First-principles data

1. LaCo<sub>2</sub>Ag in P4/mmm: PBEsol softest optical mode frequency at q = 0 (negative if unstable) 69.17 cm^-1
2. CsBeAs in C2/m: PBEsol atomic volume 27.9 Å³/atom